Calculated properties

When the etch step (*Ge)2(*GeH)GeBr + HBr(g) → (*Ge)(*GeH)GeBr2 + *GeH (HBr breaking the Ge-Ge back bond) on Ge(100)-(2×1), with one H on each dimer atom (1.28 nm² cell) is calculated with HSE06-D3(BJ)//r²SCAN+rVV10 (remark: its k-points omit Γ, so the gap may be too wide), the calculated initial thin-slab band gap including surface states is 1.75 eV, the HOMO level of the slab before the etch step (E_vac = 0) is -5.41 eV, the energy of the lowest unoccupied state of the initial slab, referenced to vacuum is -3.65 eV, the calculated thin-slab band gap including surface states after the reaction step and removal of any gaseous product is 1.74 eV, the highest occupied energy level of the slab relative to vacuum after the reaction step and removal of any gaseous product is -5.66 eV and the lowest unoccupied orbital energy ε_LUMO of the slab relative to E_vac (post-step, any volatile product removed) is -3.93 eV.
When the reaction Bi(CH3)3(g) → Bi(CH3)2* + CH3* (dissociative adsorption; Bi(CH3)2 goes to the P atom and CH3 to the In atom) at two bonded surface atoms (bare In and bare P) on clean InP(110) surface (simulation cell of area 1.47 nm²) is calculated with r²SCAN+rVV10 (remark: its k-points omit Γ, so the gap may be too wide), the calculated band gap of the thin slab before the reaction step (surface states included) is 1.96 eV, the calculated band gap of the thin slab at the transition state (surface states included) is 1.27 eV and the calculated E_LUMO − E_HOMO of the thin slab with the products on the surface (surface states counted) is 2.00 eV.
We ran HSE06-D3(BJ)//r²SCAN+rVV10 on the reaction Al(CH3)3(g) → Al(CH3)2* + CH3* (dissociative adsorption; the two halves go to neighbouring atoms of two dimers in one row) at whichever two nearby dimer atoms give the lowest path (bare Si and bare Si) on bare Si(001) slab with 2×1 surface periodicity (simulation cell of area 2.36 nm²) (remark: a state with two lone dangling bonds may have a lower, spin-polarized form; its k-points omit Γ, so the gap may be too wide) and found that its calculated E_LUMO − E_HOMO of the thin slab with the products on the surface (surface states counted) is 0.89 eV.
When the etch step (*N)2(*NH)Si(NH2) + HF(g) + HF(g) → (*N)2(*NH)SiF + HF(g) + NH3(g) (HF replacing NH2, with a second HF as the proton's relay) on Si3N4 (amorphous, surface NH2: 4.3 nm⁻², surface NH: 4.3 nm⁻²) (Si site with initial Si-N bond lengths of 1.71, 1.71, 1.81 and 1.85 Å, cleavage of the 1.71 Å bond, 1.16 nm² surface cell) is calculated with HSE06-D3(BJ)//r²SCAN+rVV10 (remark: one patch of a glass that a learned potential made; one site of one small amorphous model; the surface is metastable, as it has a lower form), the calculated initial thin-slab band gap including surface states is 4.34 eV, the HOMO level of the slab before the etch step (E_vac = 0) is -5.17 eV and the energy of the lowest unoccupied state of the initial slab, referenced to vacuum is -0.83 eV.
When the reaction Zn-O-H* + ZrCl4 → Zn-O-ZrCl3* + HCl (next cycle's ligand exchange; following O-H* + ZnMe2 → O-ZnMe* + CH4 and then O-ZnMe* + H2O → O-Zn(OH)* + CH4; the grafted Zn is bonded to one O and one OH of the surface) on α-cristobalite SiO2(101) with 4.9 single silanols per nm² (1.63 nm² cell) is calculated with r²SCAN+rVV10, the calculated band gap of the thin slab before the reaction step (surface states included) is 5.60 eV, the calculated band gap of the thin slab at the transition state (surface states included) is 4.56 eV and the calculated thin-slab band gap including surface states after the reaction and removal of any gaseous product is 5.05 eV.
We ran HSE06-D3(BJ)//r²SCAN+rVV10 on the reaction Si2H6 → SiH3* + SiH3* (dissociative adsorption) on clean (-111) face of m-HfO2 (simulation cell of area 1.31 nm²) and found that its calculated band gap of the thin slab before the reaction step (surface states included) is 5.62 eV, its E_HOMO (slab, vs. vacuum, before reaction) is -7.55 eV, its E_LUMO of the slab vs. vacuum (before the step) is -1.94 eV and its calculated E_LUMO − E_HOMO of the thin slab with the products on the surface (surface states counted) is 3.83 eV.
When the etch step (*NH)2(*O)SiF + HF(g) → (*NH)2SiF2 + *OH (HF breaking the Si-O back bond, with a neighbouring group of the surface as the proton's relay) on amorphous Si2N2O with 1.7 NH2, 3.4 OH and 3.4 NH per nm² (at the Si that starts bonded to F at 1.59, O at 1.64, N at 1.69 and N at 1.71 Å, whose 1.64 Å bond breaks, 1.18 nm² cell) is calculated with r²SCAN+rVV10 (remark: its edge-sharing tetrahedra may be unusually reactive; one patch of a glass that a learned potential made; one site of one small amorphous model; the surface is metastable, as it has a lower form), the calculated thin-slab energy gap with the products still on the surface, taking surface states into account is 4.46 eV.
We ran HSE06-D3(BJ)//r²SCAN+rVV10 on the etch step SF6(g) → F (on 1 Ga) + SF5 (on 1 N) (SF6 breaking its S-F bond) on unpassivated GaN(10-10) surface (in-plane cell area of 0.99 nm²) and found that its calculated initial thin-slab band gap including surface states is 2.82 eV, its HOMO level of the slab before the etch step (E_vac = 0) is -6.30 eV and its energy of the lowest unoccupied state of the initial slab, referenced to vacuum is -3.49 eV.